{"compound": "PtSn5", "space_group": "I4/mcm", "method": "r2SCAN", "width of the hyperbolic frequency range [eV]": 0.00, "mean imaginary dielectric constant ε₂ due to interband transitions at wavelengths of 800 to 2500 nm": 69}